Computed values

Al6PdCa [No. 123], -2.4% biaxial strain in the (001) plane, other dimensions held
functional: DFT-r2SCAN
average nearest-neighbor distance: 2.602 Å
minimum first-shell coordination distance d_min of Pd: 2.525 Å
largest Pd–ligand distance in the first coordination shell: 2.525 Å

PdCaTe [No. 187], on the lattice of SrPdTe
functional: DFT-PBEsol
average nearest-neighbor distance: 2.894 Å
⟨dNN⟩ (Ca site, 12-fold coordination): 3.400 Å